Calculated properties

The neutral point defect Po$_{Pb}$ in rock-salt PbPo (32-atom cell) was studied in r2SCAN (remark: doubtful), where its net spin moment of the cell equals 0.250 μB and its largest spin moment on one atom equals 0.105 μB.
Within vdW-DF-C09, Zn substituting for Fe (site 2 of 3) in Hf6Fe5Rh in C2/m (1 in 10) is found to have a density of states within about 0.4 eV of the Fermi level of 0.653 states/eV per atom, a spin polarisation near the Fermi level of 22.42 %, a net spin moment of the cell of 1.821 μB and a largest spin moment on one atom of 0.382 μB.
Within optB86b-vdW, Sn substituting for As (next to 4 Al) in InAl3As2Sb2 in P3m1 (1 in 8) is found to have a calculated gap between filled and empty levels of 0.000 eV.
Within HSE06, a neutral Cd interstitial in CdZn3S2Te2 in Pm (32-atom cell) is found to have a largest shift of a host atom of 1.421 Å.
Within SOGGA, the (001) surface of CaCu4P2 in P42/mnm (3.7 Å film) is found to have an electron affinity of 3.56 eV.
The point defect Mg$_{Al}$ in orthorhombic Al$_2$Ru in No. 70 (1 in 16) was studied in r2SCAN, where its lattice constant a equals 4.711 Å, its lattice constant b equals 7.980 Å, its lattice constant c equals 8.857 Å, its mean distance from the doped site to its 10 nearest neighbours equals 2.691 Å and its change in volume per atom equals 0.956 %.
The point defect Sb$_{Zn}$ in triclinic ZnBaP$_2$O$_7$ in No. 2 (1 in 4) was studied in WC, where its net spin moment of the cell equals 1 μB and its largest spin moment on one atom equals 0.659 μB.
The (100) surface of InAl2Sb3 in C2 (6.7 Å film) was studied in HSE06, where its surface energy equals 0.56 J/m².
The (101) surface of LaRhAsF in P4/nmm (3.6 Å film) was studied in HSE12s (remark: doubtful: it includes the strain energy of another functional's geometry), where its surface energy equals 0.86 J/m².
Within PBEsol, orthorhombic GaLaCa$_2$N in No. 65 is found to have a density of states within about 0.4 eV of the Fermi level of 0.795 states/eV per atom.
rhombohedral RhOsSrBaO$_6$ in No. 146 was studied in PBEsol, where its energy of formation equals -1.80 eV per atom.
The neutral point defect Va$_{Al}$ in cubic AlGaYLa in No. 216 (32-atom cell, from the pure elements) was studied in PET-OMat-S (machine-learned potential), where its defect formation energy equals 0.91 eV.
The point defect Ga$_{Ru}$ in tetragonal RuNiLaBaO$_6$ in No. 82 (1 in 4) was studied in r2SCAN, where its lattice constant a equals 5.541 Å, its lattice constant c equals 8.017 Å, its mean distance from the doped site to its 6 nearest neighbours equals 2.000 Å and its change in volume per atom equals -1.489 %.
Within LDA, a (1 1 0)-oriented surface of cubic ZnPdRhY in No. 216 (9.1 Å film) (remark: doubtful) is found to have a density of states within about 0.2 eV of the Fermi level of 0.486 states/eV per atom.
An isolated sheet of monoclinic NiIrSe$_4$ in No. 12 (1 layer) was studied in r²SCAN+D3(BJ), where its energy of formation equals -0.18 eV per atom.
Within HSE06, rhombohedral InGeBr$_3$ in No. 148 is found to have a calculated smallest direct gap of 2.200 eV and a hole mass (harmonic mean over directions) of 0.423 m_e.
Within HSE06, gamma-Y2Si2O7 in P21/c is found to have a lattice constant a of 4.709 Å, a lattice constant b of 10.83 Å and a lattice constant c of 5.592 Å.
tetragonal CaCsHF$_2$ in No. 123 was studied in HISS, where its shear modulus (Hill average) equals 27.06 GPa, its Young's modulus (Hill average) equals 66.60 GPa, its elastic constant C11 equals 102.5 GPa, its elastic constant C12 equals 26.22 GPa, its elastic constant C13 equals 17.74 GPa and its elastic constant C33 equals 58.48 GPa.
hexagonal Na$_3$Ca$_3$Sb$_2$Bi in No. 189 was studied in r2SCAN, where its volume equals 29.4 Å³ per atom.
monoclinic Zn$_3$Hg$_2$Se$_2$S$_2$Te in No. 6 was studied in Stillinger-Weber (force field), where its shear modulus (Hill average) equals 28.73 GPa, its Young's modulus (Hill average) equals 76.46 GPa, its highest zone-centre vibration of the computed cell equals 410.2 cm⁻¹, its energy of mixing from Hg2Zn3Se4Te and Hg2Zn3S4Te in the R3m structure equals 3.333 meV/atom, its Poisson's ratio (Hill average) equals 0.331 and its longitudinal speed of sound in a polycrystal equals 4.234 km/s.
hexagonal IrZrAs in No. 189 was studied in OFR2 (remark: doubtful: it includes the strain energy of another functional's geometry), where its energy of formation equals -0.88 eV per atom.
Within r2SCAN, an isolated sheet of TiHf$_2$S$_6$ is found to have an electron affinity of 5.48 eV.
Within PBEsol, the point defect Pd$_{Ag}$ in tetragonal AgIrRu$_6$ in No. 123 (1 in 4) is found to have a density of states within about 0.4 eV of the Fermi level of 1.132 states/eV per atom.
TaNb2W2Mo in Amm2 was studied in SevenNet-0 (machine-learned potential), where its lowest optical phonon at the zone centre (negative if imaginary) equals 71.43 cm⁻¹.